PBE+D3(BJ) predicts that NiSbTe4 (space group P2/m, monoclinic) (-0.8% (010) biaxial strain) has a longest Sb–neighbour distance in the first coordination sphere of 3.007 Å and a strain along the (010) plane normal of 0.627 %.
DFT-PBEsol gives TaSbO5 (space group P2/m, monoclinic) (+2.4% (001) biaxial strain) a longest Sb–neighbour distance in the first coordination sphere of 2.095 Å and a strain along the (001) plane normal of -1.156 %.